DFT results

Compound & Symmetry & System & Functional & Result \\
\hline
Be₃MgTe₄ & Pm & - & G0W0@r2SCAN (with r2SCAN's spin-orbit coupling added) & computed E_g^dir (G0W0+SOC) 3.38 eV; lowest direct bandgap relative to the fundamental bandgap (one-shot GW with spin-orbit interaction) 0.00 eV \\
IrTiLiSi & F4̄3m & - & r²SCAN & shear modulus 102 GPa; modulus of elasticity 257 GPa \\
CoMgB₄(211) surface & Pbam & NSP calculation & r²SCAN & γ_surf 2.17 J m-2 \\
NiScC₂(100) surface & Amm2 & NSP calculation & GGA-PBEsol & γ_surf 1.94 J m-2 \\